| Compound | Symmetry | Method | Remark | Calculated electronic band gap [eV] |
|---|---|---|---|---|
| O1 Te5 Y4 | C2/m, no. 12 | HISS | doubtful: it relaxed to a cell whose proportions differ from the given one's by over 8% | 1.12 |